Computed values

| Formula | Space group | Case | Theory | r<sub>min</sub>(Sc–Se), charge state q = 0 [Å] | Δr(Sc) from the lattice site, q = 0 [Å] | r<sub>min</sub>(Sc–Se), charge state q = -1 [Å] | Δr(Sc) from the lattice site, q = -1 [Å] | r<sub>min</sub>(Sc–Se), charge state q = -2 [Å] | Δr(Sc) from the lattice site, q = -2 [Å] |
|---|---|---|---|---|---|---|---|---|---|
| 2H-MoSe2 | P63/mmc | Sc on Mo's site | DD-RSH-CAM | 2.60 | 0.01 | 2.59 | 0.01 | 2.60 | 0.03 |